Simulation summary

r²SCAN predicts that SrZrTeO6 [P312] has a clamped-ion permittivity ε∞ computed with the r2SCAN functional of 3.40.
r²SCAN predicts that rhombohedral Rb₂Sn₂O₃ [R-3m] has a clamped-ion permittivity ε∞ computed with the r2SCAN functional of 4.54.
r²SCAN predicts that monoclinic Ca₄MgO₅ [C2/m] has a clamped-ion permittivity ε∞ computed with the r2SCAN functional of 3.48.
r²SCAN gives PbIn2O5 [Cmcm] a clamped-ion permittivity ε∞ computed with the r2SCAN functional of 4.75.